Task: estimate the SevenNet-l3i5 (machine-learned potential) result for AlInSc₂N₄ (space group No. 65).
Answer: E_form -1.1 eV atom⁻¹

Q: What does MACE-MPA-0+D3(BJ) (machine-learned potential) give for TaInYKO₆ (space group No. 99)?
A: The frequency of the lowest Γ-point optical mode (negative values denote imaginary frequencies) is -93.08 cm^-1.

Q: What does MACE-MPA-0 (machine-learned potential) give for W₃HfS₄O₄ (space group No. 65) (remark: doubtful: it relaxed to a cell whose proportions differ from the given one's by over 8%)?
A: The frequency of the lowest Γ-point optical mode (negative values denote imaginary frequencies) is 44.26 cm^-1.

Task: estimate the HSE06@PBE result for InTeI (space group No. 14) (on the lattice of AuTeI).
Answer: computed band gap Eg 1.3 eV

Task: estimate the HSEsol result for Sn₂ZrPb₃O₉ (space group No. 25).
Answer: computed band gap Eg 3.1 eV

Task: estimate the PBE+U result for Mn₃AsO₄F₃ (space group No. 146).
Answer: average volume per atom 19 Å³/atom

Q: What does LDA give for MoZrS₄ (space group No. 187) (-1.6% biaxial strain in the (0001) plane)?
A: The average volume per atom is 18 Å³/atom.

Q: What does LDA give for Bi4S3Te3 (space group Immm)?
A: The E_form is -0.1 eV atom⁻¹.